Computed values

| Formula | Symmetry | System | Functional | Remark | Result |
|---|---|---|---|---|---|
| SnGe₂O₆ | Ima2, no. 46 | - | DFT-LDA | doubtful: it includes the strain energy of another functional's geometry | formation energy -1.81 eV per atom |
| inverse Heusler Fe₂NiGa | - | - | DFT (r2SCAN) | - | density of states within about 0.2 eV of the Fermi level 0.480 states/eV per atom; mean Fermi velocity 4.507 10⁵ m/s; spin polarisation near the Fermi level -22.98 %; largest spin moment on one atom 2.871 μB |
| Sc₃InO | Pm3̄m, no. 221 | - | DFT (r2SCAN) | - | density of states within about 0.2 eV of the Fermi level 0.660 states/eV per atom; shear modulus (Hill average) 66.27 GPa; Young's modulus (Hill average) 164.4 GPa; elastic constant C11 185.5 GPa; elastic constant C12 65.63 GPa; elastic constant C44 70.87 GPa |
| CsLiCdSe2 | I-4m2 | on the lattice of CsLiCdS2 | rSCAN | - | calculated smallest direct gap 2.422 eV |
| GaSiIO₆ | P312, no. 149 | - | evGW0@r2SCAN | - | calculated smallest direct gap 2.765 eV |
| TiSn₃S₆Se₂ | R3̄m, no. 166 | - | DFT (PBEsol) | - | shear modulus (Hill average) 23.58 GPa; Young's modulus (Hill average) 59.14 GPa; elastic constant C11 68.35 GPa; elastic constant C12 21.99 GPa; elastic constant C13 23.78 GPa |
| CsYCdCl₆ | P312, no. 149 | - | DFT-LDA | - | electron effective mass 0.65 electron masses |
| TaNbCSe₂ | P3m1, no. 156 | - | BEEF-vdW | - | volume 18.3 Å³ per atom |